First-principles data

| compound | space group | system | functional | remark | result |
|---|---|---|---|---|---|
| hexagonal Na3Bi | P6_3/mmc | (0001) face, t_film = 14.0 Å | r2SCAN meta-GGA | - | average nearest-neighbor distance 3.240 Å; film thickness measured between the outermost atomic centers 11.19 Å; minimum nearest-neighbour distance 3.114 Å |
| InS | Pnnm | (010) surface, 21.4 Å film | DFT (PBE) | - | average nearest-neighbor distance 2.561 Å; film thickness measured between the outermost atomic centers 18.61 Å; minimum nearest-neighbour distance 2.541 Å |
| BaCa2S3 | P-3m1 | (11-20) face, t_film = 8.3 Å | DFT (PBEsol) | - | average nearest-neighbor distance 2.770 Å; film thickness measured between the outermost atomic centers 6.611 Å; minimum nearest-neighbour distance 2.695 Å |
| delafossite CuInO2 | - | (10-10) face, t_film = 5.7 Å | DFT (PBEsol) | - | average nearest-neighbor distance 1.861 Å; film thickness measured between the outermost atomic centers 5.168 Å; minimum nearest-neighbour distance 1.722 Å |
| wurtzite HgS | - | (10-10) face, t_film = 14.4 Å | r2SCAN meta-GGA | - | average nearest-neighbor distance 2.517 Å; film thickness measured between the outermost atomic centers 12.57 Å; minimum nearest-neighbour distance 2.437 Å |
| ordered Sn0.5Ge0.5S0.5Se0.5 | R3m | (11-20) face, t_film = 6.0 Å | r2SCAN meta-GGA | - | average nearest-neighbor distance 2.457 Å; film thickness measured between the outermost atomic centers 3.894 Å; minimum nearest-neighbour distance 2.326 Å |
| ZrN | P6_3/mmc | (10-10) face, t_film = 5.5 Å | DFT (PBEsol) | - | average nearest-neighbor distance 2.187 Å; film thickness measured between the outermost atomic centers 3.924 Å; minimum nearest-neighbour distance 2.165 Å |
| InGa4AlN6 | Cm | (010) face, t_film = 9.8 Å | r2SCAN meta-GGA | - | average nearest-neighbor distance 1.901 Å; film thickness measured between the outermost atomic centers 8.514 Å; minimum nearest-neighbour distance 1.828 Å |
| Nb2CP | P6_3/mmc | (11-20) face, t_film = 8.2 Å | r2SCAN meta-GGA | - | average nearest-neighbor distance 2.240 Å; film thickness measured between the outermost atomic centers 7.060 Å; minimum nearest-neighbour distance 2.113 Å |
| RuAs4 | P2_1/c | (010) face, t_film = 7.6 Å | r2SCAN meta-GGA | - | average nearest-neighbor distance 2.424 Å; film thickness measured between the outermost atomic centers 7.052 Å; minimum nearest-neighbour distance 2.349 Å |
| Zn4Pb3GeO8 | - | free-standing 2D crystal | DFT (PBE) | - | average nearest-neighbor distance 2.080 Å; vertical distance between the top and bottom atoms 1.669 Å; lattice parameter a 7.887 Å; mean Pb–neighbor distance (4 nearest neighbors) 2.353 Å; mean Ge–neighbor distance (4 nearest neighbors) 2.072 Å |
| rutile WO2 | P42/mnm | (100) surface, 10.0 Å film | DFT (PBE) | - | average nearest-neighbor distance 1.941 Å; film thickness measured between the outermost atomic centers 10.07 Å; minimum nearest-neighbour distance 1.879 Å |
| Nb2W3 | Fmmm | (010) face, t_film = 4.5 Å | DFT (PBEsol) | - | average nearest-neighbor distance 2.631 Å; film thickness measured between the outermost atomic centers 2.295 Å; minimum nearest-neighbour distance 2.539 Å |
| AlGa5As6 | Cm | (010) face, t_film = 18.3 Å | DFT (PBE) | - | average nearest-neighbor distance 2.483 Å; film thickness measured between the outermost atomic centers 16.78 Å; minimum nearest-neighbour distance 2.463 Å |
| Fe4Co | R-3m | (10-11) face, t_film = 6.2 Å | DFT (PBEsol) | doubtful | average nearest-neighbor distance 2.308 Å; film thickness measured between the outermost atomic centers 5.440 Å; minimum nearest-neighbour distance 2.261 Å |
| NiSi | Pmmn | (010) face, t_film = 4.9 Å | r2SCAN meta-GGA | - | average nearest-neighbor distance 2.294 Å; film thickness measured between the outermost atomic centers 3.121 Å; minimum nearest-neighbour distance 2.273 Å |
| ordered Sn0.5Ge0.5Sb2Se4 | - | free-standing 2D crystal | DFT (PBEsol) | - | average nearest-neighbor distance 2.766 Å; vertical distance between the top and bottom atoms 10.45 Å; lattice parameter a 3.994 Å; unit-cell edge length b 6.921 Å; mean Sb–neighbor distance (6 nearest neighbors) 2.879 Å |
| Fe2Si | I4/mmm | (001) face, t_film = 13.2 Å | DFT (PBEsol) | - | average nearest-neighbor distance 2.364 Å; film thickness measured between the outermost atomic centers 11.73 Å; minimum nearest-neighbour distance 2.349 Å |
| TaNbN | P4/nmm | (100) face, t_film = 6.2 Å | DFT (PBEsol) | - | average nearest-neighbor distance 2.096 Å; film thickness measured between the outermost atomic centers 4.844 Å; minimum nearest-neighbour distance 2.009 Å |
| FeB-type TiSi | Pnma | (010) surface, 9.1 Å film | DFT (PBE) | - | average nearest-neighbor distance 2.461 Å; film thickness measured between the outermost atomic centers 7.503 Å; minimum nearest-neighbour distance 2.382 Å |
| AuAg3 | Pmmn | (001) surface, 5.0 Å film | DFT (PBEsol) | - | average nearest-neighbor distance 2.784 Å; film thickness measured between the outermost atomic centers 3.402 Å; minimum nearest-neighbour distance 2.774 Å |
| ordered W0.75Mo0.25Si2 | Immm | (010) face, t_film = 11.8 Å | DFT (PBE) | - | average nearest-neighbor distance 2.567 Å; film thickness measured between the outermost atomic centers 10.31 Å; minimum nearest-neighbour distance 2.520 Å |
| B1 BaSe | - | (110) face, t_film = 14.1 Å | DFT (PBE) | - | average nearest-neighbor distance 3.222 Å; film thickness measured between the outermost atomic centers 11.64 Å; minimum nearest-neighbour distance 3.177 Å |
| PdHg | - | (110) film, about 11 Å thick, with Fe for the outermost Hg | DFT-LDA | - | average nearest-neighbor distance 2.660 Å; vertical distance between the top and bottom atoms 8.114 Å; minimum distance d_min from a substitution site to any atom in the rest of the slab 2.558 Å |
| ordered In0.5Al0.5N | P3m1 | (11-20) face, t_film = 4.9 Å | DFT-LDA | - | average nearest-neighbor distance 1.890 Å; film thickness measured between the outermost atomic centers 3.535 Å; minimum nearest-neighbour distance 1.796 Å |
| In2AlAs3 | P3m1 | (11-20) face, t_film = 6.3 Å | DFT (PBEsol) | - | average nearest-neighbor distance 2.537 Å; film thickness measured between the outermost atomic centers 4.856 Å; minimum nearest-neighbour distance 2.429 Å |
| Al8C4SO3 | R3m | - | DFT (PBEsol) | - | average nearest-neighbor distance 1.938 Å; lattice parameter a 6.534 Å |
| ordered Ba0.5Ca0.5ZrO3 | Imm2 | (100) face, t_film = 11.8 Å | DFT (PBE) | - | average nearest-neighbor distance 2.117 Å; film thickness measured between the outermost atomic centers 10.56 Å; minimum nearest-neighbour distance 1.936 Å |
| CeFeSi | P4/nmm | (100) face, t_film = 4.0 Å | DFT (PBEsol) | - | average nearest-neighbor distance 2.175 Å; film thickness measured between the outermost atomic centers 2.209 Å; minimum nearest-neighbour distance 2.131 Å |
| Fe2CoO3 | - | (001)-oriented slab, thickness ≈ 13 Å, Mn substituted for the outermost Fe | DFT (PBEsol) | - | average nearest-neighbor distance 2.076 Å; vertical distance between the top and bottom atoms 10.69 Å; minimum distance d_min from a substitution site to any atom in the rest of the slab 2.080 Å |
| YNi2B2C | I4/mmm | (100) surface, 5.3 Å film | DFT (PBEsol) | - | average nearest-neighbor distance 1.820 Å; film thickness measured between the outermost atomic centers 3.708 Å; minimum nearest-neighbour distance 1.451 Å |
| BiSeI | Pnma | (010) surface, 8.4 Å film | DFT-LDA | - | average nearest-neighbor distance 2.766 Å; film thickness measured between the outermost atomic centers 6.889 Å; minimum nearest-neighbour distance 2.652 Å |